Calculated properties

Crystal & Symmetry & Case & Theory & Remark & Formation energy [eV per atom] \\
\hline
FeRhCo2 & P4/mmm & - & HSE & doubtful: it includes the strain energy of another functional's geometry & -0.32 \\
Pb$_7$S$_5$Se$_2$ & C2/m & - & PET-MAD-S 1.6 (machine-learned potential) & - & -0.70 \\
In$_3$La$_4$ & R$\bar{3}$ & - & PET-MAD-S 1.6 (machine-learned potential) & - & -0.55 \\
CsKZn2Bi2 & P-3m1 & - & PBEsol+D3 & - & -0.25 \\
Cu$_2$Mo$_5$Ru & P$\bar{6}$m2 & - & DFT-LDA & doubtful: it includes the strain energy of another functional's geometry & 0.41 \\
ordered Sr$_2$InHg$_3$Sn$_{1.5}$Ge$_{2.5}$ & Fmm2 & - & GGA-PBEsol & - & -0.32 \\
KMgAsO4 & I-4 & - & r²SCAN & - & -2.14 \\
TiMnFePt & Pmmm & - & MACE-MPA-0 (machine-learned potential) & doubtful: it relaxed to a cell whose proportions differ from the given one's by over 8% & -0.43 \\
Pd7Cu & I4/mmm & - & RPA@r2SCAN & doubtful: it includes the strain energy of another functional's geometry & -0.05 \\
GaMgPd & I4mm & - & HSE & doubtful: it includes the strain energy of another functional's geometry & -0.68 \\
Cs$_2$I$_6$Mn & Fm$\bar{3}$m & - & GGA-PBEsol & - & -1.08 \\
PbVS3 & Cmc21 & - & SevenNet-0 (machine-learned potential) & - & -0.63 \\
Pd$_5$SbTl & P4/mmm & - & HSE & doubtful: it includes the strain energy of another functional's geometry & -0.56 \\
Hf$_2$NTi$_2$ & Cmmm & - & GGA-PBEsol & - & -0.79 \\
ordered Mg$_{0.2}$Cd$_{0.4}$Hg$_{0.4}$Se & C2/m & - & OFR2 & doubtful: it includes the strain energy of another functional's geometry & -0.52 \\
AlCs$_2$FH$_4$ & P4/mmm & - & HSE & - & -0.86 \\
TiPo & P63/mmc & - & PBEsol+SOC & doubtful: it includes the strain energy of another functional's geometry & 0.07 \\
AgIn & P4mm & started as P4mm & SCAN & doubtful: it includes the strain energy of another functional's geometry & 0.02 \\
ordered In$_{0.5}$Al$_{1.5}$NAs & Cmm2 & - & GGA-PBEsol & - & -0.45 \\
ordered TiIn$_{0.8}$Ga$_{0.2}$ & P4/mmm & - & PET-OMat-S (machine-learned potential) & - & -0.22 \\
ordered In$_{0.5}$Al$_{0.5}$P$_{0.5}$Sb$_{0.5}$ & P3m1 & - & GGA-PBEsol & - & -0.18 \\
PdNi8CuSn2 & P3m1 & - & AM05 & doubtful: it includes the strain energy of another functional's geometry & -0.05 \\
Al$_2$B$_6$Zn & P6/mmm & P6/mmm order with 42% unlike pairs & TM & - & 0.00 \\
FeNb$_2$O$_9$Sr$_3$ & P$\bar{3}$m1 & - & r2SCAN+rVV10 & doubtful: it includes the strain energy of another functional's geometry & -3.04 \\